Calculated properties

- (001) MoW₂Si₆ surface (space group #21), 19.9-Å-thick slab: GGA-PBE work function 4.24 eV
- (0001) hexagonal tungsten disilicide surface (space group #180), 11.0-Å-thick slab: r²SCAN work function 4.23 eV [experiment: WSi2 (I4/mmm): work function = 4.62 eV]
- (010) Bi₃SbSe₃Te₃ surface (space group #8), 6.3-Å-thick slab: SCAN work function 4.98 eV
- (100) C54 titanium disilicide surface (space group #70), 7.1-Å-thick slab: GGA-PBEsol work function 3.98 eV [experiment: TiSi2 (Fddd): work function = 3.95 eV]
- (101̄0) InAg₃ surface (space group #164), 5.2-Å-thick slab: rev-vdW-DF2 work function 4.55 eV
- (110) PtW surface (space group #123), 11.6-Å-thick slab: optB88-vdW work function 4.94 eV
- TaGe2 (space group P6222), (0001) surface, 11.2 Å film: GGA-PBEsol work function 4.38 eV
- (110) AgNaO surface (space group #216), 9.9-Å-thick slab: GGA-PBEsol work function 3.48 eV
- W4BO (space group I-4m2), (100) surface, 4.4 Å film: LDA work function 4.56 eV
- TiWRh2 (space group P4/mmm), (110) surface, 3.9 Å film: rev-vdW-DF2 work function 4.56 eV
- (110) PdFeMnSi surface (space group #216), 4.1-Å-thick slab: GGA-PBEsol work function 4.61 eV
- TiMo (space group Cmmm), (010) surface, 11.5 Å film: GGA-PBE work function 4.65 eV
- AlGa2N3 (space group P-3m1), (10-10) surface, 10.3 Å film: r²SCAN work function 5.48 eV
- (112̄0) CrMo₃N₄ surface (space group #187), 7.0-Å-thick slab: GGA-PBE (remark: doubtful) work function 4.24 eV
- (110) NiBe surface (space group #221), 5.5-Å-thick slab: vdW-DF-cx work function 5.13 eV
- TiAlC2 (space group R-3m), (10-10) surface, 4.4 Å film: LDA work function 3.95 eV
- (001) rocksalt vanadium monocarbide surface (space group #225), 18.8-Å-thick slab: LDA work function 4.63 eV [experiment: VC (Fm-3m): work function = 3.8 eV]
- (100) NiPtGe₂ surface (space group #31), 7.2-Å-thick slab: GGA-PBEsol work function 4.77 eV
- (112̄0) Sn₂Ag₂Co surface (space group #187), 8.8-Å-thick slab: GGA-PBE work function 4.41 eV
- dichromium carbide (Cr₂C) (space group #164), (101̄0) surface, 7.3-Å-thick slab: GGA-PBEsol (remark: doubtful) work function 3.73 eV
- (001) B1 indium(III) nitride surface, 9.4-Å-thick slab: PBE+SOC work function 4.19 eV
- PtGe2 (space group Pnnm), (100) surface, 8.7 Å film: GGA-PBE work function 4.76 eV
- AlB2-type ZrB2 (space group P6/mmm), (11-20) surface, 6.3 Å film: GGA-PBE work function 3.90 eV [experiment: ZrB2 (P6/mmm): work function = 3.74 eV (298 K)]
- barium monosilicide (BaSi) (space group #63), (100) surface, 9.9-Å-thick slab: GGA-PBEsol work function 2.69 eV